DFT results

* tetragonal Pt3FeY2Si4 [P-4m2]: PBEsol calculated band gap 0.00 eV
* rhombohedral Pb2Nb3Ti3 [R32]: WC magnetic moment 0.00 μB per atom
* tetragonal MoZr4N4 [I4/m], biaxially strained by +1.5% in the (001) plane, cell otherwise fixed: revTPSS calculated band gap 0.00 eV
* trigonal V2WS2Se4 [P3m1]: LDA density of states within about 0.2 eV of the Fermi level 0.363 states/eV per atom, spin polarisation near the Fermi level -13.25 %, largest spin moment on one atom 0.811 μB